According to PET-OMat-S (machine-learned potential), TiPt$_{2}$Zn$_{2}$ (C2/m) has an energy of formation of -0.62 eV/atom. According to DFT-HSE06, Ba$_{4}$CaZn (P4/mmm) has a density of states within about 0.2 eV of the Fermi level of 1.082 states/eV per atom.